compound & space group & system & functional & result \\
\hline
Au$_{3}$Cu$_{3}$Hf$_{3}$Ti$_{2}$Zr & Cmm2 & +2.4% uniaxial strain parallel to [001] & r2SCAN meta-GGA & lattice parameter along the a axis 4.674 Å; b-axis lattice constant 14.02 Å; c 6.366 Å; density ρ 11.97 g/cm³; average nearest-neighbor distance 2.738 Å; minimum first-shell distance around Hf 2.751 Å \\
Cd$_{4}$S$_{2}$SeTe & Cm & - & DFT-LDA & computed energy band gap 0.18 eV \\